Calculations on Ti2ZrO6(1-13) surface (P1) with r²SCAN yield a surface energy of 1.18 J/m2.

With r²SCAN, we obtain for Sn5In2Cd5O18 (P21/m) a bulk modulus of 181 GPa.

Calculations on Zn3Hg3Se4S2 (P-421m) with r2SCAN+rVV10 yield a shear modulus of 20 GPa and a Young's modulus of 53 GPa.

With r2SCAN+rVV10, we obtain for YVO4 (I41/amd) a density of 4.28 g/cm³, an energy above competing phases of -192 meV/atom and a cohesive energy of 6.78 eV/atom. Experiment gives it a density of 4.22 g/cm³ (298 K).

Calculations on Zr3ScO (Pm-3m) with r²SCAN yield a volume of 18.8 Å³/atom.

Calculations on SrPdS2 (I41/amd) with r²SCAN yield a net magnetic moment of 0.00 μB/atom.

With r²SCAN, we obtain for WV12Ta6TiS38 (P1) a Young's modulus of 70 GPa.

Calculations on La3BaSbTe3 (P4/mmm) with r²SCAN yield a formation energy of -1.81 eV/atom.

With r²SCAN, we obtain for CuCo2Ti (Fm-3m) a volume of 12.1 Å³/atom.

With rev-vdW-DF2, we obtain for BiTe2 (P-3m1) a volume of 33.7 Å³/atom.

Calculations on Zr8Cu3N12 (R-3m) with r²SCAN (remark: the magnetic order is undecided) yield a net magnetic moment of 0.04 μB/atom.

Calculations on V3Nb5Ta6B8C8(100) surface (Cm) with r²SCAN (remark: on the first side of (100), O next to Nb, H to C) yield an energy of H2O's fragments side by side in r2SCAN of -0.20 eV.

With r²SCAN, we obtain for CaY2ScAl3HfO12 (Ibca) a shear modulus of 88 GPa and a Young's modulus of 223 GPa.

With r²SCAN, we obtain for Fe2Mn4V5(01-18) surface (R-3m) a surface energy of 2.48 J/m2.

With r²SCAN, we obtain for NiFe3Zr2(02-21) surface (R-3m) a surface energy of 2.25 J/m2.

With PBEsol, we obtain for Ca3SiO (Pm-3m) a bulk modulus of 66 GPa.